Within PET-MAD-S 1.6 (machine-learned potential), HfZr3O8 (I-42m) (+1.5% biaxial strain in the (001) plane) is found to have an energy relative to the unstrained cell of 8.830 meV/atom and a mean in-plane stress, positive in tension of 8.198 GPa. ordered Cd0.8Hg0.2Te (R3m) was studied in DFT-PBEsol, where its density equals 6.238 g/cm³, its mean distance to the nearest neighbour equals 2.813 Å, its lattice constant a equals 4.597 Å, its lattice constant c equals 56.23 Å and its mean distance from the Hg site to its 4 nearest neighbours equals 2.817 Å. CdO2Sn (Imma) was studied in PBE+D3(BJ), where its density equals 6.409 g/cm³, its mean distance to the nearest neighbour equals 2.216 Å, its lattice constant a equals 5.556 Å, its lattice constant b equals 5.852 Å, its lattice constant c equals 8.387 Å and its mean distance from the Cd site to its 4 nearest neighbours equals 2.264 Å. Ge3SeTe2 (C2/m) was studied in DFT-r2SCAN, where its lattice constant a equals 7.173 Å, its lattice constant b equals 12.43 Å, its lattice constant c equals 7.162 Å, its density equals 6.091 g/cm³, its mean distance to the nearest neighbour equals 2.884 Å and its β of the conventional cell equals 109.5 °.